DFT results

surface-hydroxylated m-HfO2(001) having 7.6 bridging hydroxyls (OH) per nm² and then taking up 7.6 HCl/nm², 1.05 nm² surface cell | HSE06//r2SCAN+rVV10 | ΔE_vac vs. the unmodified surface (referenced to the potential deep in the slab): 1.34 eV